## CaHfRuO₆ (P3̄1c)
DFT-r2SCAN results
Hf NQCC (absolute value): 1014 MHz
highest pure quadrupole resonance frequency of hafnium: 217 MHz
EFG tensor eigenvalue V_zz for Ru: 3.28 ×10²¹ V/m²
η of the EFG at Ru: 0.00
Ru NQCC (absolute value): 36.5 MHz
highest pure quadrupole resonance frequency of ruthenium: 11.0 MHz